1. Ir(111) surface with a 1/4 ML (2×2) oxygen overlayer in fcc hollow sites, surface Ir atom (bonded to 9 Ir, and to C of the adsorbate; 1.1 Å below the adsorbate-free surface's top heavy atom) beside intact adsorbed (1,3-cyclohexadiene)(methylcyclopentadienyl)iridium, at a coverage of 0.98/nm²: r²SCAN+rVV10 shortest bond length Ir-Ir 2.72 Å, longest bond length Ir-Ir 2.78 Å, bond length Ir-C (to the adsorbate) 2.11 Å